Computed values

ZrTaSn2S8 (P2/m)
functional: PET-OMat-S (machine-learned potential)
remark: doubtful: it includes the strain energy of another functional's geometry
formation energy from the elements: -0.8 eV per atom

C18H12N2Se2 (C2)
functional: r²SCAN+D3(BJ)
formation energy from the elements: 0.1 eV per atom

Co4Fe3Si2 (P-3m1)
functional: LDA
remark: doubtful: it includes the strain energy of another functional's geometry
formation energy from the elements: -0.3 eV per atom

CGe14Si (P3m1)
functional: r²SCAN
formation energy from the elements: 0.2 eV per atom

Mg6RhPt5 (Cmmm)
functional: BEEF-vdW
formation energy from the elements: -0.8 eV per atom

Zr6N6TeS2 (P-31m)
functional: r²SCAN
formation energy from the elements: -1.8 eV per atom

BeLi2SiTe4 (I-42m)
functional: r²SCAN
formation energy from the elements: -0.6 eV per atom

NiIn2O4 (Imma)
functional: GGA-PBEsol
formation energy from the elements: -1.3 eV per atom

PbY2 (P4/nmm)
functional: HSE
formation energy from the elements: -0.6 eV per atom

Ir2Sc4Tl (R-3m)
functional: GGA-PBEsol
formation energy from the elements: -0.7 eV per atom

Tl2NbBr2I4 (I4/mmm)
functional: r²SCAN
formation energy from the elements: -0.9 eV per atom

InPSZn (R3m)
functional: r²SCAN
formation energy from the elements: -0.6 eV per atom

Se6Sn3Te2Zr (P3m1)
functional: MS-PBEl
remark: doubtful: it includes the strain energy of another functional's geometry
formation energy from the elements: -0.5 eV per atom

Ca3O12SrTi4 (Amm2)
functional: MACE-MPA-0+D3(BJ) (machine-learned potential)
formation energy from the elements: -3.4 eV per atom

Pd3Sn (P63/mmc)
functional: TM
remark: doubtful: it includes the strain energy of another functional's geometry
formation energy from the elements: -0.6 eV per atom

CoFeInTi (F-43m)
functional: GGA-PBEsol
formation energy from the elements: -0.2 eV per atom

AlC4Cs2InO12 (P-1)
functional: rMS-RPBEl
formation energy from the elements: -1.6 eV per atom

GaN6Sc5 (P4/mmm)
functional: PET-OMat-S+D3(BJ) (machine-learned potential)
formation energy from the elements: -1.8 eV per atom

AlGaRh2Ti2 (P-6m2)
functional: optPBE-vdW
formation energy from the elements: -0.7 eV per atom

CrRh2Te4 (C2/m)
functional: PET-OMat-S (machine-learned potential)
formation energy from the elements: -0.3 eV per atom

BrCl2Rb (R-3m)
functional: LDA
remark: doubtful: it includes the strain energy of another functional's geometry
formation energy from the elements: -1.3 eV per atom
measured: BrCl2Rb (phase not stated): formation enthalpy = -116.2 kcal/mol, or -1.26 eV/atom (298 K)

Ti6RhCu (I4/mmm)
functional: SCAN+rVV10
remark: doubtful: it includes the strain energy of another functional's geometry
formation energy from the elements: -0.3 eV per atom

Ir2W (C2/m)
functional: vdW-DF-C09
remark: doubtful: it includes the strain energy of another functional's geometry
formation energy from the elements: -0.2 eV per atom

GeNi2Si4V3 (Amm2)
functional: GGA-PBEsol
formation energy from the elements: -0.4 eV per atom

Ba2PbSe4 (I4/mmm)
functional: OFR2
remark: doubtful: it includes the strain energy of another functional's geometry
formation energy from the elements: -1.2 eV per atom

Ag5Au2 (I4/mmm)
functional: LDA
remark: doubtful: it includes the strain energy of another functional's geometry
formation energy from the elements: 0.0 eV per atom

CoNi4Ru2 (Imm2)
functional: MACE-MPA-0 (machine-learned potential)
formation energy from the elements: 0.1 eV per atom

Cu3NbV2 (P4/mmm)
functional: rev-vdW-DF2
formation energy from the elements: 0.1 eV per atom

HgS4TeZn4 (Imm2)
functional: r²SCAN
formation energy from the elements: -0.7 eV per atom

In3LaSe6Y2 (C2/m), C2/m ordering, 56% unlike pairs
functional: PET-OMat-S (machine-learned potential)
formation energy from the elements: -1.3 eV per atom

CaCo2P2 (I4/mmm)
functional: GGA-PBEsol
formation energy from the elements: -0.9 eV per atom

AlCu4Li (C2/m)
functional: PBEsol+D3(BJ)
remark: doubtful: it includes the strain energy of another functional's geometry
formation energy from the elements: -0.1 eV per atom